According to HSE06 ΔSCF on r2SCAN geometries, Al on Zn's site next to Li on Zn's site in wurtzite ZnO (P63mc) (charge 0, atom: Li with 4 O at 1.94 to 2.10 Å, part of the defect) (remark: such values missed their lab check, which had only other elements) has a Li 1s core-level binding energy shift relative to substitutional Li on the Zn site in charge state -1 of 0.61 eV.
According to r2SCAN+rVV10, H2 adsorbed on model SiOCH surface (methylated a-SiO<sub>2</sub>, 2.8 Si-CH<sub>3</sub> and 1.4 OH per nm²) bearing O-MoOCl<sub>3</sub>* formed from O-H* and MoOCl<sub>4</sub> with release of HCl (slab cell with a surface area of 1.45 nm²) (remark: one patch of a glass that a learned potential made; the reference surface relaxed to a lower form; the slab may have a lower form) has a Δμ per cell on adsorption (positive for positive end outward) of -0.01 e Å, a ZPVE contribution to the adsorption energy of 0.04 eV and a molar entropy of adsorption (harmonic) at 250 °C and 1 bar of -65 J/(mol K).